First-principles data

Within DFT (PBEsol), tetragonal Rb₂Cd₂F₄BrCl (No. 107) (P = 2 GPa) is found to have a static dielectric constant of 7.